Simulation summary

According to LDA, the (101) facet of tetragonal Pb2Pd [I4/mcm] (9.1 Å thin film) (remark: doubtful: it includes the strain energy of another functional's geometry) has a surface energy σ of 0.74 J/m^2.
According to r2SCAN, the (110) facet of tetragonal Al2NiCo [P4/mmm] (11.9 Å thin film) has a surface energy σ of 2.02 J/m^2.
According to PET-OMat-S+D3(BJ) (machine-learned potential), the (001) facet of tetragonal Ta2MgO6 [P4_2/mnm] (4.6 Å thin film) has a surface energy σ of 2.82 J/m^2.
At the PBEsol level, the (010) facet of monoclinic LuLaO3 [P2_1/m] (7.5 Å thin film) (remark: doubtful: it includes the strain energy of another functional's geometry) shows a surface energy σ of 1.10 J/m^2.
According to PBE, the (11-20) facet of hexagonal AlHf [P-6m2] (9.2 Å thin film) has a surface energy σ of 1.42 J/m^2.
At the PBE level, the (100) facet of monoclinic WP2 [C2/m] (14.9 Å thin film) shows a surface energy σ of 1.52 J/m^2.
At the PET-OMat-S (machine-learned potential) level, the (110) surface of B2 RuAl [Pm-3m] (8.4 Å film) shows a surface energy σ of 2.11 J/m^2.
At the PBE level, the (11-20) facet of trigonal VZrHfN3 [P3m1] (9.5 Å thin film) (remark: doubtful) shows a surface energy σ of 2.23 J/m^2.